First-principles data

IrRh2PrB2 (P6222) by r2SCAN+rVV10, from the Fermi surface => mean plasma frequency 4.73 eV
WSr3N4 (P-421c), gap: own, wavelength: 589, thickness: 500 by DFT-r2SCAN => calculated height of the onset of absorption above the band gap 0.22 eV, calculated Kane energy of the transition across the least direct gap 0.26 eV, refractive index at 589 nm 2.59, birefringence at 589 nm 0.072